First-principles data

| compound | space group | theory | mean atomic volume [Å3/atom] |
|---|---|---|---|
| SrSCl | C2/m | r2SCAN+U | 27.0 |